First-principles data

formula & symmetry & case & functional & remark & vacuum work function [eV] \\
\hline
(112̄0) ZrYN₂ surface & R3̄m & 13.2 Å thick layer & HSE06 hybrid DFT & - & 2.13 \\
AgTeI & C2/m & (010) surface, 8.4 Å film & SOGGA & - & 5.09 \\
(110) RuHf₂ surface & P4/mmm & 9.1 Å thick layer & HSE06 hybrid DFT & - & 4.15 \\
(0001) Cu₃Ni₂Mg surface & R3̄m & 6.3 Å thick layer & HSE06 hybrid DFT & - & 4.18 \\
strontium mononitride (SrN) & C2/m & (110) surface, 9.0 Å thick layer & r2SCAN meta-GGA & - & 2.21 \\
YSi2 & - & (110) film, about 8 Å thick & DFT-LDA & - & 4.03 \\
Sn₄CdSe₅ & - & slab model of the (001) surface, ≈15-Å-thick layer, film plane {100} in the underlying cubic frame, outermost Se exchanged for S & DFT-LDA & - & 4.41 \\
Cu5In & P-62m & (10-10) surface, 15.9 Å film & r2SCAN+D3(BJ)-ATM & - & 4.42 \\
(110) NiCoAs surface & F4̄3m & 9.5 Å thick layer & DFT-LDA & - & 5.01 \\
ScPt2In & Fm-3m & (110) surface, 6.9 Å film & vdW-DF3-opt1 & - & 4.44 \\
(010) Sn₃InIr₂Ca₂ surface & Cm & 10.8 Å thick layer & r2SCAN+D3(BJ)-ATM & - & 4.05 \\
(010) Ni₂Ta₂GeSi surface & Pmc2₁ & 7.1 Å thick layer & DFT (PBEsol) & - & 4.33 \\
V3W2Mo3 & Immm & (100) surface, 6.1 Å film & vdW-DF3-opt2 & - & 4.34 \\
(110) AlGa₂Ir₃ surface & P4/mmm & 8.5 Å thick layer & DFT (PBEsol) & - & 5.11 \\
(001) SnNbZr surface & I4/mmm & 15.4 Å thick layer & rMS-RPBEl & - & 3.39 \\
(001) InPt₃Rh surface & Cmcm & 7.9 Å thick layer & DFT (PBEsol) & - & 5.15 \\
(100) SrBa₃ surface & C2/m & 6.1 Å thick layer & DFT (PBEsol) & - & 2.32 \\
CrP2 & C2/m & (100) surface, 10.6 Å film & MS1 & - & 4.57 \\
(100) Ga₂Pd₂Ba₃ surface & Immm & 4.3 Å thick layer & WC & - & 2.05 \\
(112̄0) V₂CSn MAX phase surface & - & 6.2 Å thick layer & r2SCAN+D3(BJ)-ATM+SOC & - & 4.07 \\
(010) Au₃LaAs₂ surface & P1̄ & 14.1 Å thick layer & r2SCAN meta-GGA & doubtful & 4.30 \\
Ta2Si & Pnma & (100) surface, 6.7 Å film & MS-PBEl & - & 3.50 \\
Ta6Nb & R-3 & (11-20) surface, 12.3 Å film & r2SCAN meta-GGA & - & 4.20 \\
Sn₂Ti₂ZrSe₁₀ & - & V_Sn× in a sheet, calculated in a cell of 30 atoms & r2SCAN meta-GGA & doubtful & 5.89 \\
(101̄0) MoZr₂B₆ surface & P6/mmm & 18.6 Å thick layer & SG4 & - & 4.04 \\
(0001) MoV₄ surface & R3̄m & 17.4 Å thick layer & vdW-DF2 & - & 3.53 \\
(101̄0) Ga₃RuY₃Ge₂ surface & P6̄2m & 11.9 Å thick layer & MS-PBEl & - & 2.95 \\
(111) Co₆Ta₂B surface & Fm3̄m & 16.9 Å thick layer & DFT (PBEsol) & - & 5.22 \\
Au₂PdMg₄ & - & slab model of the (0001) surface, thickness: approx. 15 Å, indexing: ordered cell, substitution: Al for outermost Mg & HSE06 hybrid DFT & - & 4.39 \\
NiPdTaTe₃ & P2₁/m & freestanding sheet, thickness 1 layer & rVV10 & - & 4.69 \\
(110) Sn₂AuPd₈ surface & C2/m & 7.8 Å thick layer & SOGGA & - & 4.57 \\
(112̄0) CuPdBaSi surface & R3m & 8.4 Å thick layer & DFT (PBEsol) & - & 3.20 \\